{"formula": "Mn2Fe3Pt2Ni3", "sg": "P4mm", "case": "(110) surface, 7.3 Å film", "xc": "r2SCAN+rVV10", "remark": "not the ground state", "density of electronic states g(E) within roughly 0.2 eV on either side of the Fermi level [states/eV per atom]": 0.622, "spin polarization near the Fermi level [%]": -55.82, "largest single-site spin moment (m_max) [μ_B]": 4.453}
{"formula": "trigonal RaGaAs", "sg": "P3m1, no. 156", "xc": "DFT-r2SCAN", "atomic volume [Å³ per atom]": 31}
{"formula": "cubic HfMn4In", "sg": "F-43m, no. 216", "case": "neutral antisite indium on the hafnium sublattice, 24-atom cell", "xc": "DFT-r2SCAN", "remark": "doubtful", "total spin moment per cell [μ_B]": 55.06}
{"formula": "NbMoAlC", "sg": "P63mc", "case": "V substituting for Mo, 1 in 8", "xc": "r2SCAN+rVV10", "density of electronic states g(E) within roughly 0.4 eV on either side of the Fermi level [states/eV per atom]": 0.424}
{"formula": "Ag2AuVS4", "sg": "I-42m", "xc": "DFT-HSE06", "remark": "doubtful", "theoretical E_g (direct) [eV]": 1.237}
{"formula": "orthorhombic Ti2NbCo3", "sg": "Imma, no. 74", "xc": "r2SCAN+rVV10", "density of electronic states g(E) within roughly 0.4 eV on either side of the Fermi level [states/eV per atom]": 0.722}
{"formula": "SrScIn", "case": "(100) film, about 7 Å thick (on the ordered crystal's own axes), with Al for the outermost In", "xc": "HSEsol", "work function Φ [eV]": 3.3}
{"formula": "V7Ge", "sg": "Pm-3", "case": "Sn substituting for Ge, 1 in 4", "xc": "AM05", "density of electronic states g(E) within roughly 0.4 eV on either side of the Fermi level [states/eV per atom]": 1.082}